At the r²SCAN with semicore states level, a Ga atom (bonded to 4 O at 1.80 to 1.92 Å) in a-InGaZnO4 (defect-free, quenched sample 3) (remark: such values missed their lab check; a learned potential made the glass) shows a quadrupole coupling C_Q of ⁷¹Ga of -33.7 MHz.